When an O atom (bonded to 2 Ga and 1 Zn; 2.95 Å from the defect) at an O vacancy holding one H (charge +1; as H on metal; the missing O was bonded to 2 Ga and 1 Zn; nearest metals Ga at 1.8 Å, Zn at 2.0 Å, Ga at 2.7 Å, Zn at 3.1 Å and Zn at 3.6 Å) in amorphous InGaZnO4 of low density (5.24 g/cm³) is calculated with DFT-r2SCAN (remark: not checked against measurements; a learned potential made the glass; without the cell's charged background, about 0.2 eV higher per unit of positive charge; with the core hole its sign may differ), the O 1s binding energy shift in the initial-state approximation, relative to the O mean in the pristine film is -0.09 eV and the O 1s binding energy shift in the initial-state approximation, relative to the same atom without the defect is -0.08 eV.